Simulation summary

alpha-AlNaO2 (+1.2% biaxial strain in the (0001) plane) was studied in GLLB-SC, where its directionally averaged hole effective mass (harmonic mean) equals 2.949 m_e.